Simulation summary

antipolar o-HfO2 (010) film (Pbca, freestanding, 6 cation layers thick), -1.5% biaxially strained bare slab, indexed to a 10.0 × 5.2 × 5.0 Å cell
functional: r2SCAN+rVV10
remark: not checked against measurements
average metal–oxygen bond distance for surface O bonded to 2 cations: 1.98 angstrom
avg. Bader charge of surface O (CN = 2): -1.24 e
average metal–oxygen bond distance for surface O bonded to 3 cations: 2.13 angstrom
avg. Bader charge of surface O (CN = 3): -1.33 e

Pbcn Hf0.5Zr0.5O2 (111) slab in vacuum (5 cation layers), (hkl) in the 4.9 × 5.7 × 5.2 Å cell setting, Hf/Zr ordered in alternate planes, in-plane ε_xx = ε_yy = +1.5%, no adsorbates
functional: r2SCAN+rVV10
remark: not checked against measurements
average bond length of 2-fold coordinated O at the surface with the higher vacuum level: 1.98 angstrom
average net Bader charge of O with 2 cation neighbors at the face with the higher E_vac: -1.26 e
average bond length of 3-fold coordinated O at the surface with the higher vacuum level: 2.15 angstrom
average net Bader charge of O with 3 cation neighbors at the face with the higher E_vac: -1.36 e

a free-standing (112) film of 8 cation layers cut from tetragonal (P42/nmc) ZrO2, indexed on a 3.6 × 3.6 × 5.2 Å cell, 1×2 cell, bare
functional: r2SCAN+rVV10
remark: not checked against measurements; it may have no barrier to the lower form; only metastable
average bond length of 2-fold coordinated O at the surface with the higher vacuum level: 2.01 angstrom
average net Bader charge of O with 2 cation neighbors at the face with the higher E_vac: -1.25 e
average bond length of 3-fold coordinated O at the surface with the higher vacuum level: 2.15 angstrom
average net Bader charge of O with 3 cation neighbors at the face with the higher E_vac: -1.32 e